- an isolated pair of neutral Sc and Se atoms, lowest electronic state found, relative to the separate atoms: scalar-relativistic CCSD(T) (remark: not checked against measurements) interaction energy (0.6 Å apart) 704.8 eV, interaction energy (0.7 Å apart) 431.8 eV, interaction energy (0.8 Å apart) 278.0 eV, interaction energy (0.9 Å apart) 181.4 eV, interaction energy (1 Å apart) 117.6 eV, interaction energy (1.1 Å apart) 76.28 eV
- isolated neutral Ne–Hf atom pair, lowest electronic state found, relative to the separate atoms: scalar-relativistic r²SCAN (remark: not checked against measurements; lacks spin-orbit coupling, which matters here) interaction energy (0.8 Å apart) 190.7 eV, interaction energy (0.9 Å apart) 117.9 eV, interaction energy (1 Å apart) 75.31 eV, interaction energy (1.1 Å apart) 48.71 eV, interaction energy (1.2 Å apart) 31.47 eV, interaction energy (1.3 Å apart) 20.25 eV